Calculated properties

a Ge dangling bond (backed by two Si and one Ge) near the interface of SiO2 on relaxed Si0.5Ge0.5(001), 1.4 Å into the Si0.5Ge0.5 from interface 1 by HSE06 hybrid DFT (remark: one site in one model; this method failed its lab check on Si and SiC) → E(+1/0) − E_V, with E_V of Si0.5Ge0.5 0.03 eV, trap level (+1/0) below E_C of Si0.5Ge0.5 0.90 eV, thermodynamic charge-state transition energy (+1/0) measured from the valence band top of amorphous SiO2 4.31 eV, (+1/0) charge transition level below the CBM of amorphous SiO2 3.16 eV, E(0/-1) − E_V, with E_V of Si0.5Ge0.5 0.61 eV, trap level (0/-1) below E_C of Si0.5Ge0.5 0.32 eV
a Si vacancy near the interface of pseudomorphic Si0.5Ge0.5 on Si(001), 2.0 Å into the Si from interface 1, at a site bonded to 4 Si by r2SCAN meta-GGA (remark: one site in one model; a nearby site is lower; a lower state of another sort isn't counted; the same calculation in HSE06 missed its lab check) → E(0/-2) − E_V, with E_V of Si0.5Ge0.5 0.03 eV